DFT results

We ran GGA-PBEsol on the band of the rock of CH3 bonded to Si (mixed with the antisymmetric Si-C stretch of CH3 bonded to Si; the 3rd highest in wavenumber of 3 such; 3 modes per cell) at the reacting site after the step O-H* + SiMe3(NMe2) → O-SiMe3* + HNMe2 on Si(100)-(2×1), with one OH and one H on each dimer, and every OH on the same side of the row (1.2 nm² cell) (remark: not checked against measurements; the product may have lower forms) and found that its IR band intensity per simulation cell (electric field along the surface normal) is 0.1 km/mol. We ran r²SCAN+rVV10 on the band of the Si-O stretch of OH bonded to Hf and Si (mixed with the motion of the slab's own bonds; one mode per cell) at the reacting site after the step Hf-O-H* + SiH3(NiPr2) → Hf-O-SiH3* + HNiPr2 (earlier: HfCl4 binds at O-H and loses Cl as HCl, then H2O replaces the grafted group's Cl with OH, releasing HCl (three times)) on α-cristobalite SiO2(101) slab bearing 4.9 single silanols (≡Si-OH) per square nanometer of surface (cell covering 1.6 square nanometres) (remark: not checked against measurements; the product may have lower forms) and found that its IR band intensity per simulation cell (electric field along the surface normal) is 89 km/mol. When the band of the rock of CH3 bonded to N (mixed with the rock of CH3 bonded to C; the higher in wavenumber of 2 such; 3 modes per cell) at the reacting site after the step N-H* + Hf(NEtMe)4 → N-Hf(NEtMe)3* + HNEtMe on β-Si3N4(0001) with NH2 and NH coverages of 6.0 and 6.0 nm⁻² (cell covering 1.5 square nanometres) is calculated with rev-vdW-DF2 (remark: not checked against measurements; the product may have lower forms), the IR band intensity per simulation cell (electric field along the surface normal) is 6.4 km/mol.